Computed values

r²SCAN run on wurtzite Al0.75Sc0.25N doped with 8.33% La on the cation sites, (0001) film, -2% biaxial strain, one Al32Sc12La4N48 SQS (remark: not checked against measurements) finished: a lattice parameter = 3.230 Å, c-axis lattice parameter = 5.205 Å
LAK on r2SCAN geometries run on In-Ga-Zn oxide (amorphous, 3:1:2 metal atomic ratio), O atom (bonded to 2 In and 1 Ga; 3.86 Å from the defect) at interstitial H (charge +1; as a hydroxyl; nearest metals Zn at 2.5 Å, In at 2.5 Å, Zn at 2.7 Å, In at 2.8 Å and Ga at 3.5 Å) (remark: such values missed their lab check; a learned potential made the glass; includes a lasting rearrangement of the glass) finished: ¹⁷O quadrupolar coupling constant C_Q = 4.30 MHz
scalar-relativistic ωB97M-V run on pair of neutral H and S atoms in vacuum, lowest-energy electronic solution found, head-on encounter, energy as ECM (remark: not checked against measurements) finished: r_min at 1 eV = 0.934 Å, r_min at 3 eV = 0.884 Å, r_min at 10 eV = 0.772 Å, r_min at 30 eV = 0.617 Å, r_min at 100 eV = 0.4105 Å, r_min at 300 eV = 0.2358 Å
r²SCAN run on RuAl [Pm-3m], freestanding 0.75-nm-thick (100)-oriented thin film, 5 atomic layers, Al-terminated on both sides, T = 300 K, transport along [010] (remark: not checked against measurements) finished: ballistic conductance per unit width = 4.80 G₀/nm, conductance per unit cross-section in the ballistic limit = 0.499 ×10¹⁵ S/m², ballistic conductance per unit area relative to bulk = 0.394, conductivity normalised by its bulk value at the same constant τ = 0.454
PBEsol ΔSCF on r2SCAN+rVV10 geometries run on α-cristobalite SiO2(101) with 4.9 Q³ silanols/nm², Al atom (in C3H9Al; bonded to 3 C, and to O of the surface) of the adsorbed product of the step O-SiMe3* + Al2Me6 → O-Al2Me5* + SiMe4 (earlier: SiMe3(NMe2) binds at O-H and loses NMe2 as HNMe2), adsorption density 0.61 nm⁻² (remark: its lab check passed, but had no case like this; its calibration, in a metal, may not carry over; the product may have lower forms) finished: Al 2p3/2 core-level binding energy (CLBE, from the surface's pre-adsorption vacuum level, aligned to one measured peak) = 78.73 eV
r²SCAN run on amorphous InGaZnO4 of low density (4.75 g/cm³), O atom (bonded to 2 In and 1 Ga; 3.81 Å from the defect) at interstitial H (charge -1; as H on metal; nearest metals In at 1.7 Å, Ga at 2.8 Å, Ga at 3.5 Å and Zn at 3.7 Å) (remark: not checked against measurements; a learned potential made the glass; usually not the lowest form at this charge; without the cell's charged background, about 0.2 eV higher per unit of positive charge; with the core hole its sign may differ) finished: initial-state oxygen 1s core-electron binding energy minus its mean value in the film without defects = -0.72 eV, initial-state ΔBE(O 1s) vs. the same atom without the defect = -0.41 eV
r2SCAN+rVV10 run on As substituting for Si at the coincidence interface of C54 TiSi2(001) with two sheets of graphene, one solute atom per 0.59 nm², matched at 1:4 surface cells, rotated by 0.1°, graphene strained by -2.8% and -3.4%, with a the shortest axis and c the longest (remark: the same calculation in r2SCAN missed its lab check; an idealized interface, with no sites tried inside the graphene) finished: Rice-Wang strengthening energy per solute atom (positive = strengthening, negative = embrittling), solute remaining on the TiSi2 surface = 0.10 eV, areal change in work of separation caused by the solute (negative if embrittling), solute on the TiSi2 fracture surface = 0.03 J m-2
PBE0-D3(BJ)//ωB97X-D3(BJ) run on gas-phase dissociative ionization e⁻ + AlMe2Br → AlMeBr + CH3⁺ + 2 e⁻ (remark: not checked against measurements) finished: thermochemical threshold at 0 K = 13.36 eV
HSE06-D3(BJ)//r2SCAN+rVV10 run on hydroxylated m-ZrO2(-111) with 4.5 bridging OH/nm², full inhibitor layer of (dimethylamino)trimethylsilane (bound by SiMe3(NMe2) + H* → SiC3H9* + C2H7N), supercell area 1.33 nm², surface density 3.0 molecules per nm² (remark: r2SCAN+rVV10 missed its lab check on layers' densities and losses) finished: average reaction energy per molecule = -1.23 eV, reaction energy for returning the most weakly bound molecule to the layer = -1.10 eV
HSE06 on r2SCAN geometries run on In-Ga-Zn oxide (amorphous, 3:2:1 metal atomic ratio), Ga atom (neighbours O at 1.80, 1.83 and 1.90 Å; nearest metal In at 2.95 Å; 2.37 Å from the defect) with the most spin in its sphere at an O vacancy (charge +1; the missing O was bonded to 1 In, 1 Ga and 1 Zn; nearest metals Zn at 2.1 Å, In at 2.4 Å, Ga at 2.4 Å, Ga at 2.6 Å and Zn at 3.2 Å) (remark: not checked against measurements; a learned potential made the glass; this method's Ga and In couplings were 30 to 70% too small in two measured radicals; the isotropic part lacks core polarization; this form is never the stable one in HSE06) finished: isotropic component of the ⁶⁹Ga hyperfine coupling tensor = 1227 MHz, principal value of A(⁶⁹Ga) with the smallest magnitude = 1162 MHz, ⁶⁹Ga hyperfine coupling Ayy (intermediate-magnitude principal value) = 1164 MHz, ⁶⁹Ga hyperfine coupling Azz (largest-magnitude principal value) = 1354 MHz
transition-state theory on r2SCAN-D4//PBE0-D3(BJ) run on the gas-phase reaction SiH3(NiPr2) + NH3 → SiH2(NH2)(NiPr2) + H2 (remark: not checked against measurements; the barrier from the reactants' complex may be much higher) finished: common logarithm of the pseudo-unimolecular rate constant in s⁻¹ at 200 °C with the co-reactant at 100 Pa = -13.6, common logarithm of the pseudo-unimolecular rate constant in s⁻¹ at 300 °C with the co-reactant at 100 Pa = -10.9, common logarithm of the pseudo-unimolecular rate constant in s⁻¹ at 400 °C with the co-reactant at 100 Pa = -9.0
HSE06 on r2SCAN+rVV10 geometries run on polar orthorhombic (space group No. 29) Hf0.5Zr0.5O2 co-substituted with La (6.25% of cation sites) and Ti (3.12% of cation sites) plus compensating O-site vacancies (1.56% of O sites), at zero stress, one Zr15Hf14La2TiO63 SQS realization, spatially uniform switching, roles of polar and spacer layers exchanged finished: computed E_gap (at the transition state) = 4.82 eV
r2SCAN + transition-state theory with r2SCAN vibrations run on Ta2Si [I4/mcm], Ta–vacancy pair on the Si sublattice (remark: this method missed its lab check on diffusion in compounds; a lower path may exist) finished: log₁₀(Dd / cm² s⁻¹) of the defect itself at 300 °C, perpendicular to the c axis = -56.6
r²SCAN run on one oxygen atom introduced into the amorphous Mo2C structure, in one cell, at the highest saddle of the easiest endless path, with nearby atoms Mo 1.96, Mo 1.99, Mo 2.16, C 2.24, Mo 2.40 Å away (remark: a learned potential made the glass) finished: imaginary vibrational frequency of O in the fixed host (lowest of three modes) = 251 cm⁻¹, middle of the three O normal-mode frequencies in a rigid host = 447 1/cm, vibrational frequency ν_max of O (highest of 3 modes, fixed host) = 708 1/cm
r2SCAN+rVV10//rev-vdW-DF2 run on NHN* dissociation to NH* + N* at the (211) surface of iridium (remark: the same calculation in rev-vdW-DF2 missed its lab check) finished: activation barrier relative to the adsorbed reactant = 0.53 eV
r2SCAN with semicore states run on amorphous In-Ga-Zn oxide (In:Ga:Zn = 2:2:1), O atom (bonded to 2 In and 1 Ga at 1.81 to 2.21 Å), defect-free, quenched sample 6 (remark: such values missed their lab check; a learned potential made the glass) finished: ¹⁷O quadrupolar coupling constant C_Q = 5.02 MHz
HISS run on A-type La2O3, lanthanum vacancy defect, total magnetic moment 1 μB for q = 0 and 0 μB for q = -1, metastable configuration at q = 0 (remark: the same atoms are lower as another defect; such barriers missed their lab check, and real ones can be far lower) finished: classical activation energy for electron capture at charge 0, from the CC diagram = 2.39 eV, non-radiative electron-capture barrier by Marcus theory, starting from charge state 0 = 2.34 eV
HSE06 on r2SCAN+rVV10 geometries run on α-PbO2-type polymorph of TiO2 with 1 Be-for-Ti and 2 F-for-O substitutions in 8 f.u., energetically preferred among sampled configurations, mechanically free, P1 structure (remark: not checked against measurements; the α-PbO2-type cell is partly reconstructed; the α-PbO2-type cell's phonons weren't tested) finished: computed E_gap = 4.32 eV
r2SCAN+rVV10 run on zinc blende Ga0.75Sc0.25N doped with 4.17% Y on the cation sites, relaxed lattice parameters and positions (zero stress), one Ga34Sc12Y2N48 SQS, no configurational averaging (remark: not checked against measurements) finished: energy relative to the wurtzite phase = 64.7 meV per formula unit
RPBE on r2SCAN geometries run on Na atom occupying an Ta site in amorphous Ru50Ta50, mean value over the sites sampled (remark: the same calculation in r2SCAN missed its lab check; a learned potential made the glass; some hops differ from the host atom's; only 1 site gave a value; sites were chosen for an easy hop of the host's atom) finished: ΔEa vs Ta self-diffusion, vacancy hop (barrier difference − binding) = -1.09 eV
r²SCAN run on In-Ga-Zn oxide (amorphous, 1:1:2 metal atomic ratio), Zn atom (bonded to 4 O; 2.41 Å from the defect) at interstitial H (charge -1; as a hydroxyl; nearest metals Zn at 2.3 Å, Zn at 2.4 Å, In at 2.5 Å, Ga at 2.6 Å and Ga at 2.8 Å) (remark: such values missed their lab check; a learned potential made the glass; it may ionize in a larger cell; metals trap two of the electrons, and in HSE06 such forms are almost never as stable as charge +1) finished: ⁶⁷Zn quadrupole coupling C_Q (eQV_zz/h) = 17.8 MHz, asymmetry parameter of the nuclear quadrupole interaction = 0.71
HSE06 ΔSCF on r2SCAN+rVV10 geometries run on gaseous tin tetrachloride (SnCl4), Cl atom (bonded to Sn; one of 4 alike), isolated, in vacuum finished: Cl 2p3/2 binding energy (referenced to the vacuum level, calibrated to one measured line) = 206.28 eV, chemical shift ΔEb of the chlorine 2p3/2 binding energy relative to chlorine bonded to hydrogen in HCl vapour = -1.11 eV
r²SCAN run on Ga-Zn-O in the amorphous phase (Ga:Zn at. ratio 1:5), O atom (bonded to 4 Zn; 3.48 Å from the defect) at an O vacancy (charge +2; the missing O was bonded to 4 Zn; nearest metals Zn at 2.3 Å, Zn at 2.7 Å, Zn at 2.8 Å, Zn at 3.4 Å and Zn at 3.7 Å) (remark: such values missed their lab check; a learned potential made the glass) finished: ¹⁷O quadrupolar coupling constant C_Q = 2.10 MHz, asymmetry parameter of the nuclear quadrupole interaction = 0.65
HSE06-D3(BJ)//r2SCAN+rVV10 run on bare (111) facet of bixbyite-structured Y2O3, reaction Y* + 3 H(Me2amd)(g) → Y vacancy holding 3 H + Y(Me2amd)3(g) (Me2amd = N,N'-dimethylacetamidinate) at a top Y atom (originally bonded to 5 O), 1.94 nm^2 surface supercell (remark: r2SCAN+rVV10 missed its lab check on which materials etch) finished: overall reaction energy per atom removed = 0.79 eV
HSE run on quartz-type GeO2, interstitial copper finished: nearest-neighbour distance dNN of Cu (neighbour: O), charge +2 = 1.91 Å, nearest-neighbour distance dNN of Cu (neighbour: O), charge +1 = 1.89 Å, nearest-neighbour distance dNN of Cu (neighbour: O), charge 0 = 1.90 Å
r2SCAN ΔSCF on HSE06 geometries run on SiO2 on Si(111), Si atom (bonded to 4 O at 1.60 to 1.63 Å; 1.7 Å into the amorphous SiO2 from the interface) in a stack (remark: atoms' shifts narrowly missed their lab check; one small model of the interface; the frozen core made Si's shifts 12% too large in test molecules; includes this model's interface dipole) finished: Si 2p XPS peak shift towards higher binding energy from the average position inside the elemental silicon = 3.43 eV
RPBE ΔSCF on r2SCAN+rVV10 geometries run on half-monolayer (2×1) phase of O in triply coordinated sites on Mo(110), C atom (bonded to 2 O, and to 2 Mo of the surface) of intact adsorbed CO2, adsorption density 0.89 nm⁻² finished: C 1s binding energy (referenced to the Fermi level, calibrated to one measured line) = 286.01 eV
r²SCAN run on amorphous In-Ga-Zn oxide (In:Ga:Zn = 1:1:4), O atom (bonded to 1 In and 3 Zn; 3.23 Å from the defect) at interstitial H (charge +1; as a hydroxyl; nearest metals Zn at 2.3 Å, Ga at 2.5 Å, Zn at 2.5 Å, In at 2.6 Å and Zn at 2.9 Å) (remark: such values missed their lab check; a learned potential made the glass; includes a lasting rearrangement of the glass) finished: ¹⁷O quadrupolar coupling constant C_Q = 1.38 MHz, asymmetry parameter of the nuclear quadrupole interaction = 0.89
HSE06 on r2SCAN+rVV10 geometries run on 2H-MoSe2 (P63/mmc) with N on 6.25% of the Se sites (2.0×10²¹ cm⁻³), bulk layered crystal, periodic array of neutral dopants, at the undoped r2SCAN+rVV10 lattice, no spin-orbit coupling (remark: not checked against measurements; its carriers are neither clearly free nor bound) finished: energy of the conduction valley at 0.25 of the way from K to H relative to the band edge (undoped host) = 0.172 eV, depth of the valence valley at K below the valence band edge (undoped host) = 0.274 eV
PBE0-D3(BJ)//ωB97X-D3(BJ) run on the gas-phase ion-pair formation e⁻ + AlH(NH3) → Al(NH3)⁺ + H⁻ + e⁻ (remark: not checked against measurements) finished: thermochemical threshold at 0 K = 7.37 eV
CCSD(T)//ωB97X-D3(BJ) run on the gas-phase protolysis MoF6 + HN(CH3)2 → Mo(N(CH3)2)F5 + HF (remark: the same calculation in ωB97M-V missed its lab check on transition metals' reaction enthalpies) finished: enthalpy change of the reaction at 298 K = -42.8 kJ mol⁻¹
scalar-relativistic PBE0 run on pair of neutral Rh and Pd atoms in vacuum, lowest-energy electronic solution found, head-on encounter, energy as ECM (remark: not checked against measurements) finished: r_min at 1000 eV = 0.695 Å, r_min at 3000 eV = 0.4978 Å